Simulation summary

1. Ag3TaSe4 (P-43m, no. 215): r²SCAN+rVV10 and r²SCAN (remark: signs depend on the cell's orientation) piezoelectric strain coefficient d14 -10.5 pC/N
2. ZnMnCr4S8 (F-43m, no. 216): r²SCAN and HSE06 (remark: signs depend on the cell's orientation) piezoelectric strain coefficient d14 1.4 pC/N
3. MgAl2Te2Se2 (P1, no. 1): r²SCAN+rVV10 and r²SCAN (remark: signs depend on the cell's orientation) piezoelectric strain coefficient d21 -1.0 pC/N, piezoelectric strain coefficient d22 1.4 pC/N, piezoelectric strain coefficient d23 0.1 pC/N, piezoelectric strain coefficient d24 0.8 pC/N, piezoelectric strain coefficient d25 -4.5 pC/N, piezoelectric strain coefficient d26 0.2 pC/N
4. VRe2O9 (Cmc21): r²SCAN+U+rVV10 and HSE06 (remark: signs depend on the cell's orientation) piezoelectric strain coefficient d15 -5.1 pC/N, piezoelectric strain coefficient d24 2.1 pC/N, piezoelectric strain coefficient d31 0.5 pC/N, piezoelectric strain coefficient d32 5.0 pC/N, piezoelectric strain coefficient d33 -4.1 pC/N
5. ZnIn2SeS3 (P1, no. 1): r²SCAN+rVV10 and r²SCAN (remark: signs depend on the cell's orientation) piezoelectric strain coefficient d11 -1.1 pC/N, piezoelectric strain coefficient d12 0.7 pC/N, piezoelectric strain coefficient d13 0.2 pC/N, piezoelectric strain coefficient d14 7.5 pC/N, piezoelectric strain coefficient d15 -1.8 pC/N, piezoelectric strain coefficient d16 0.0 pC/N
6. Bi2CuMnO6 (C2): r²SCAN+U and HSE06 (remark: signs depend on the cell's orientation) piezoelectric strain coefficient d14 19.4 pC/N, piezoelectric strain coefficient d16 18.1 pC/N, piezoelectric strain coefficient d21 5.4 pC/N, piezoelectric strain coefficient d22 -28.6 pC/N, piezoelectric strain coefficient d23 11.7 pC/N, piezoelectric strain coefficient d25 74.4 pC/N
7. KLiSi2O5 (P21, no. 4): r²SCAN (remark: signs depend on the cell's orientation) piezoelectric strain coefficient d34 0.5 pC/N, piezoelectric strain coefficient d36 1.1 pC/N
8. La3CuSnSe7 (P63, no. 173): r²SCAN+rVV10 and r²SCAN (remark: signs depend on the cell's orientation) piezoelectric strain coefficient d14 -0.6 pC/N, piezoelectric strain coefficient d15 -5.6 pC/N, piezoelectric strain coefficient d31 -13.8 pC/N, piezoelectric strain coefficient d33 31.4 pC/N
9. Pb3GeO5 (P21): r²SCAN (remark: signs depend on the cell's orientation) piezoelectric strain coefficient d14 -3.0 pC/N, piezoelectric strain coefficient d16 -5.1 pC/N, piezoelectric strain coefficient d21 0.0 pC/N, piezoelectric strain coefficient d22 -9.6 pC/N, piezoelectric strain coefficient d23 2.7 pC/N, piezoelectric strain coefficient d25 1.9 pC/N
10. BaCu2V2O8 (I-42d, no. 122): r²SCAN and HSE06 (remark: signs depend on the cell's orientation) piezoelectric strain coefficient d14 1.0 pC/N, piezoelectric strain coefficient d36 -17.4 pC/N
11. LiCrP2O7 (lithium chromium pyrophosphate) (P21, no. 4): r²SCAN+U and HSE06 (remark: signs depend on the cell's orientation) piezoelectric strain coefficient d34 2.9 pC/N, piezoelectric strain coefficient d36 0.2 pC/N
12. CdGeAsP (I212121, no. 24): r²SCAN (remark: signs depend on the cell's orientation) piezoelectric strain coefficient d14 -2.0 pC/N, piezoelectric strain coefficient d25 -1.8 pC/N, piezoelectric strain coefficient d36 2.5 pC/N
13. ZnBeS2 (Pmn21, no. 31): r²SCAN (remark: signs depend on the cell's orientation) piezoelectric strain coefficient d15 1.1 pC/N, piezoelectric strain coefficient d24 0.3 pC/N, piezoelectric strain coefficient d31 0.2 pC/N, piezoelectric strain coefficient d32 -0.2 pC/N, piezoelectric strain coefficient d33 -0.1 pC/N
14. TeSe2 (C2, no. 5): r²SCAN+rVV10 and r²SCAN (remark: signs depend on the cell's orientation) piezoelectric strain coefficient d34 -0.7 pC/N, piezoelectric strain coefficient d36 17.1 pC/N
15. Zn4MnS5 (P3m1): r²SCAN and HSE06 (remark: signs depend on the cell's orientation) piezoelectric strain coefficient d15 -4.7 pC/N, piezoelectric strain coefficient d22 -0.3 pC/N, piezoelectric strain coefficient d31 -1.3 pC/N, piezoelectric strain coefficient d33 2.1 pC/N
16. CaY3Ti4O12 (P1, no. 1): r²SCAN+U and HSE06 (remark: signs depend on the cell's orientation) piezoelectric strain coefficient d11 -0.5 pC/N, piezoelectric strain coefficient d12 0.3 pC/N, piezoelectric strain coefficient d13 -0.8 pC/N, piezoelectric strain coefficient d14 0.1 pC/N, piezoelectric strain coefficient d15 0.3 pC/N, piezoelectric strain coefficient d16 0.6 pC/N
17. Mg3Fe3(PO4)4 (P1): r²SCAN+U and HSE06 (remark: signs depend on the cell's orientation) piezoelectric strain coefficient d31 0.1 pC/N, piezoelectric strain coefficient d32 -0.1 pC/N, piezoelectric strain coefficient d33 -0.2 pC/N, piezoelectric strain coefficient d34 0.1 pC/N, piezoelectric strain coefficient d35 0.4 pC/N, piezoelectric strain coefficient d36 -0.1 pC/N
18. ScAlV2O6 (P1): r²SCAN+U and HSE06 (remark: signs depend on the cell's orientation) piezoelectric strain coefficient d21 -0.9 pC/N, piezoelectric strain coefficient d22 -0.3 pC/N, piezoelectric strain coefficient d23 -0.1 pC/N, piezoelectric strain coefficient d24 8.7 pC/N, piezoelectric strain coefficient d25 1.2 pC/N, piezoelectric strain coefficient d26 -4.9 pC/N
19. La3Bi5O12 (I-43m, no. 217): r²SCAN (remark: signs depend on the cell's orientation) piezoelectric strain coefficient d14 1.1 pC/N
20. Y2Mo3O12 (yttrium molybdate) (Pba2, no. 32): r²SCAN (remark: signs depend on the cell's orientation) piezoelectric strain coefficient d15 -5.4 pC/N, piezoelectric strain coefficient d24 5.8 pC/N, piezoelectric strain coefficient d31 -1.2 pC/N, piezoelectric strain coefficient d32 0.0 pC/N, piezoelectric strain coefficient d33 -0.2 pC/N
21. YCrO4 (I4122): r²SCAN+U and HSE06 (remark: signs depend on the cell's orientation) piezoelectric strain coefficient d14 -2.7 pC/N
22. LiBO2 (lithium metaborate) (I-42d, no. 122): r²SCAN (remark: signs depend on the cell's orientation) piezoelectric strain coefficient d14 0.4 pC/N, piezoelectric strain coefficient d36 11.4 pC/N
23. Sr6AlMo3O14 (C2, no. 5): r²SCAN+U and HSE06 (remark: signs depend on the cell's orientation) piezoelectric strain coefficient d34 -0.1 pC/N, piezoelectric strain coefficient d36 2.4 pC/N
24. ordered Mg0.25Cd0.75S (P-43m, no. 215): r²SCAN+rVV10 and r²SCAN (remark: signs depend on the cell's orientation) piezoelectric strain coefficient d14 13.1 pC/N